Computed values

formula, symmetry, expt., functional, result
rhombohedral BiPu3Rb4Se8, R-3m, -, r2SCAN+rVV10 shifted to the HSE06 gap, RI (long-wavelength limit) 2.31; optical permittivity ε_opt 5.33; refractive index at 589 nm 2.46; long-wavelength birefringence 0.212; double refraction for 589 nm light 0.304; absorption threshold for vertical transitions at α = 1 μm⁻¹ 2.57 eV
α-cristobalite beryllium difluoride, -, "BeF2 (amorphous): refractive index 1.275 (visible light, printed wavelength doubtful)", r2SCAN shifted to the HSE06 gap, RI (long-wavelength limit) 1.31; optical permittivity ε_opt 1.71; refractive index at 589 nm 1.31; long-wavelength birefringence 0.001; double refraction for 589 nm light 0.001; Abbe coefficient 150